Simulation summary

TaPt2Se4STe [Cm] by HSE06 => density of states within about 0.2 eV of the Fermi level 0.216 states/eV per atom
VW3 [Immm, #71], -2.4% biaxial (010) strain at constant perpendicular cell length by PBEsol => density of states within about 0.2 eV of the Fermi level 0.392 states/eV per atom, mean Fermi velocity 7.495 10⁵ m/s, energy relative to the unstrained cell 39.15 meV/atom, mean in-plane stress, positive in tension -18.17 GPa
V6NiBi2 [P-62m] by BEEF-vdW => density of states within about 0.2 eV of the Fermi level 1.196 states/eV per atom
Ga5N2P2Sb [I-4m2, #119] by HSE06 (remark: doubtful) => density of states within about 0.2 eV of the Fermi level 0.087 states/eV per atom
In3Sn4 [C2/m, #12] by PBEsol => density of states within about 0.2 eV of the Fermi level 0.516 states/eV per atom
Co4CuIn [F-43m, #216] by MS-PBEl => density of states within about 0.2 eV of the Fermi level 0.986 states/eV per atom, spin polarisation near the Fermi level -61.83 %, largest spin moment on one atom 1.726 μB
MnFe3PtNi [Pmm2, #25], at 2.5 GPa by GAM => density of states within about 0.2 eV of the Fermi level 0.738 states/eV per atom, spin polarisation near the Fermi level -56.43 %, largest spin moment on one atom 3.320 μB
Cd2RhAl3 [R-3m, #166], at 10 GPa by r2SCAN+SOC => density of states within about 0.2 eV of the Fermi level 0.259 states/eV per atom